First-principles data

We ran r²SCAN+rVV10 on the Vac_Cl (q = 0) defect in CrZr6Cl12 in R-3 (chlorine-rich environment) and found that its formation energy E_f is 4.68 eV.
We ran r²SCAN+rVV10 on the ordered Mg0.5Zn0.5SiN2 (230) surface in Pc (remark: may be polar) and found that its surface energy γ is 2.58 J/m^2.
When Ba5Ir2O12 in R-3m is calculated with DFT-HSE06, the calculated smallest direct band-gap energy Eg,dir is 1.10 eV.
When Pb15Zr16PoO48 in Cm is calculated with DFT-r2SCAN, the crystal density is 7.97 g cm⁻³, the ΔE vs. competing phases is 56 meV/atom and the cohesive energy of the solid is 6.08 eV per atom.
We ran the study of doping limits (r²SCAN+rVV10, against HSE06's band edges) on KAc3GeTe3 in R3m and found that its n-type dopability limit below the conduction-band minimum (CBM) is -0.07 eV and its p-type Fermi-level pinning energy above the valence-band maximum is 0.58 eV.
We ran DFT-r2SCAN on Cd2Nb2O7 in I-42d and found that its magnetic moment per atom is 0.00 μ_B/atom.
When Y2HfS5 in Pnma is calculated with DFT-HSE06, the calculated Eg is 2.03 eV.
When PbCu7W8O32 in C2 is calculated with r²SCAN+U, the enthalpy of formation is -1.74 eV per atom.